HSE06 on r²SCAN geometries predicts that a Ga atom (neighbours O at 1.81, 1.84 and 1.85 Å; H at 1.82 Å; nearest metal Zn at 3.17 Å; 1.82 Å from the defect) with the most spin in its sphere at an O vacancy holding two H (charge +1; as H2; the missing O was bonded to 2 In, 1 Ga and 1 Zn; nearest metals Zn at 2.2 Å, Ga at 2.3 Å, In at 2.6 Å, In at 2.6 Å and Ga at 3.2 Å) in reduced-density amorphous InGaZnO4 (ρ = 4.75 g cm⁻³) (remark: a learned potential made the glass; this form is never the stable one in HSE06) has a s-orbital spin population in the atom's PAW sphere of 0.077 electrons, a l = 1 projected spin population in the atom's PAW augmentation sphere of 0.107 electrons and a d component of the site-projected spin magnetisation (PAW sphere) of 0.012 electrons.